[rev-vdW-DF2] bare Au(111), ordered monolayer of the alkyne C8H6 (R-C≡CH → RCC* + ½ H2, R = phenyl) (remark: this kind of calculation missed its lab check; without the herringbone reconstruction): molecular areal density of lowest energy per molecule (candidates 3.43, 3.92 and 4.58) = 4.58 molecules/nm²